Calculations on a neutral nitrogen interstitial defect (Nᵢ) in SnZn₈Au₆ (R-3) (30-atom cell, from the pure elements) with GAM (remark: doubtful: it includes the strain energy of another functional's geometry) yield a formation energy of 1.54 eV.
Calculations on TiHf₂S₄Se₂ (Cm) with EV93 yield a calculated band gap of 0.45 eV.